When non-crystalline Ge39Te35As26 is calculated with r2SCAN with HSE06's shift (remark: a learned potential made the glass), the refractive index at 1550 nm is 4.528.